antifluorite Li2Se (Fm-3m) was studied in PBE+D2, where its lowest optical phonon frequency at Γ (imaginary shown as negative) equals 329.7 1/cm, its ⟨ε∞⟩ equals 4.339, its n_avg (long-wavelength limit, mean over directions) equals 2.083 and its Δn (ne − no) equals 0.000. Within PBEsol, BST50 (BaSrTi2O6) (I4mm) (+1% biaxial strain parallel to (100)) is found to have a volume of 12.5 Å³ per atom. Co3Pt3Al2 (Fmmm) was studied in optB86b-vdW, where its total magnetic moment per atom equals 0.59 μ_B/atom. Within SevenNet-0 (machine-learned potential), magnesium metastannate (MgSnO3) (I4/mcm) is found to have a heat of formation of -1.78 eV atom⁻¹. Within PBE, Cd5Zn3Se8 (Cm) is found to have a hole effective mass mh* harmonically averaged over directions of 0.185 mₑ. Within rev-vdW-DF2, Ge2Ga2Te5 (P-3m1) is found to have a volume of 27.2 Å³ per atom. Within PET-OMat-S (machine-learned potential), Ag3Cu3Sb2 (Pmm2) is found to have a heat of formation of 0.10 eV atom⁻¹. Within AM05, potassium hexafluoroiridate(IV) (K2IrF6) (P-3m1) is found to have a density of states within about 0.2 eV of the Fermi energy of 0.812 states/eV per atom, a spin polarization ratio near the Fermi energy of -95.82 % and a maximum atom-resolved spin moment of 0.679 μB. Hf2GeSiO8 (I-4m2) (on the lattice of Hf2SnSiO8) was studied in PBEsol+U, where its hole effective mass mh* harmonically averaged over directions equals 2.250 mₑ. LuScSi2O7 (C2) was studied in r²SCAN, where its hole effective mass mh* harmonically averaged over directions equals 2.801 mₑ. Within SCAN, a sheet of Hf2SSe3 (+1.5% biaxial strain in its plane) is found to have an E_vac − E_VBM of 6.17 eV. Na3ClI2 (P-3m1) (-1.5% biaxial strain parallel to (0001)) was studied in PBE, where its calculated lowest direct band-gap energy E_dir equals 3.234 eV.